When Ti₂Nb₂C₃ (titanium niobium carbide) [I4/mmm] is calculated with PET-OMat-S (machine-learned potential) (remark: without LO-TO splitting), the maximum zone-center phonon frequency (no LO-TO splitting) is 765 cm^-1. We ran PET-OMAD-S (machine-learned potential) on Cd₂SeTe₂Zn [Imm2] and found that its polycrystalline shear modulus in the Voigt-Reuss-Hill approximation is 16.85 GPa, its Hill-averaged Young's modulus is 45.06 GPa, its polycrystalline Poisson's ratio ν (Hill average) is 0.337, its aggregate compressional wave velocity VP is 3.450 km s⁻¹, its transverse acoustic velocity vT in polycrystalline form is 1.710 km s⁻¹ and its Debye temperature from elastic wave velocities is 183.9 K. When Al₂As₄In₃Sb [R3m] is calculated with DFT-PBEsol, the lowest q = 0 optical phonon frequency ν_opt (minus sign if imaginary) is 26.98 cm^-1. When AgGaO₂ (silver gallium oxide) [I4̄2d] (-2.4% uniaxial strain parallel to [110]) is calculated with DFT-HSE06, the length of lattice vector a is 5.053 angstrom, the cell length c is 8.556 angstrom, the density is 6.375 g/cm³, the average nearest-neighbour interatomic distance is 1.974 angstrom, the smallest first-neighbour distance of gallium is 1.844 angstrom and the longest Ga bond length in the first coordination shell is 1.844 angstrom. We ran DFT-HSE06 on AgSn2Te3 [Immm] (+3% uniaxial strain along [010]) (remark: without LO-TO splitting) and found that its maximum zone-center phonon frequency (no LO-TO splitting) is 120 cm^-1. When CSi₇ [P4̄m2] (ε_biax = -1.6% in the (110) plane) is calculated with DFT-r2SCAN (remark: without LO-TO splitting), the maximum zone-center phonon frequency (no LO-TO splitting) is 595 cm^-1. We ran PET-OMat-S (machine-learned potential) on MgZrAuPd intermetallic [F4̄3m] and found that its ΔHf is -0.66 eV per atom. We ran DFT-PBEsol on AgCd₂GaO₄ (silver cadmium gallium oxide) [Pmn2₁] and found that its cell volume per atom is 14.7 A^3/atom. When FLa₂O₄Tl [C2/m] is calculated with DFT-r2SCAN, the cell volume per atom is 14.8 A^3/atom. We ran N12 on VTa2Mo [P4/mmm] and found that its c44 is -0.20 GPa. When Bi₂Br₂STe [P3m1] is calculated with DFT (LDA) (remark: without LO-TO splitting), the maximum zone-center phonon frequency (no LO-TO splitting) is 246 cm^-1. When HfZr₅Al₃N₃ (hafnium zirconium aluminum nitride) [Cm] (using the HfZr₅Ga₃N₃ cell parameters) is calculated with DFT-r2SCAN (remark: without LO-TO splitting), the maximum zone-center phonon frequency (no LO-TO splitting) is 532 cm^-1.